Compound	Symmetry	System	Theory	Remark	Result
β-Si3N4(0001) with 6.0 NH2 and 6.0 NH per nm²	-	surface N atom (bonded to 2 Si, and to Hf of the adsorbate; 1.5 Å below the adsorbate-free surface's top heavy atom) beside the adsorbed product of the step Hf-N-H* + SiH2Cl2 → Hf-N-SiH2Cl* + HCl (earlier: HfCl4 binds at N-H and loses Cl as HCl, then NH3 replaces the grafted group's Cl with NH2, releasing HCl (three times)), coverage 0.67 per nm²	r²SCAN+rVV10	the product may have lower forms	r(N-Si) 1.69 Å; distance from surface N to the bonded Hf atom of the adsorbate 2.14 Å
diamond cubic Si	Fd-3m	C on Si's site next to interstitial N, charge +1, Cs symmetry	PBEsol at r²SCAN's lattice	-	shortest N–Si bond length at the defect (64-site supercell, single k-point) 1.711 Å; shortest C–Si bond length at the defect (64-site supercell, single k-point) 1.878 Å
hafnon (HfSiO4)	-	substitutional N on the O site (NO), charge -1, Cs symmetry	RPBE at r²SCAN's lattice	-	N–Si bond length at the defect 1.646 Å
quartz (SiO2)	#154	pair made of substitutional Ga on the Si site and substitutional N on the O site (GaSi–NO), charge -1, C1 symmetry	RPBE at r²SCAN's lattice	-	N–Si bond length at the defect 1.701 Å
gaseous bis(bis(trimethylsilyl)amido)tin (Sn(hmds)2)	-	N atom (bonded to 2 Si and Sn; one of 2 alike), isolated molecule	r²SCAN+rVV10	-	r(N-Si) 1.74 Å; r(N-Sn) 2.09 Å
4H-SiC	-	pair made of substitutional Cl on the C site and N at an interstitial site (Cl_C–N_i), 4H polytype, charge -1, Cs symmetry	RPBE at r²SCAN's lattice	further local modes may be missing	length of the shortest N–Si bond at the defect center 1.773 Å
bare C54-TiSi2(001)	-	N atom (bonded to 2 Si and 2 Ti of the surface) of adsorbed atomic N, coverage 0.64 per nm²	r²SCAN+rVV10	the thin slab distorts; the surface is metastable, as it has a lower form	distance from adsorbate N to the bonded surface Si atom 1.75 Å; d_min(N_ads–Ti_surf) 2.28 Å; distance from N to the farthest surface Ti atom bonded to it 2.48 Å; vertical position with respect to the top non-H surface atom prior to adsorption 0.8 Å